First-principles data

ScTaO2 (space group Pnnm) (+1% biaxial strain in the (100) plane, other dimensions held) was studied in PBEsol, where its density of electronic states g(E) within roughly 0.2 eV on either side of the Fermi level equals 0.304 states/eV per atom, its strain energy equals 3.354 meV/atom and its ⟨σ∥⟩ (tension positive) equals 5.685 GPa.
ordered Hf₀.₅Zr₀.₅Ni₃ (space group P6̄m2) was studied in PBEsol, where its lattice parameter along the a axis equals 5.217 Å, its c-axis length equals 4.242 Å, its theoretical density equals 10.33 g/cm^3, its average nearest-neighbour interatomic distance equals 2.490 Å, its distance from zirconium to the closest atom in its first coordination shell equals 2.610 Å and its largest Zr–ligand distance in the first coordination shell equals 2.657 Å.
In₂GeHfO₇ (space group Cm) was studied in PBEsol, where its mean bond length between the Hf site and its 4 nearest neighbours equals 1.959 Å.
Y₃Sc₂InN₆ (space group P2/m) was studied in PET-OMat-S (machine-learned potential), where its lowest zone-center optical phonon frequency (negative if imaginary) equals 56.80 cm⁻¹.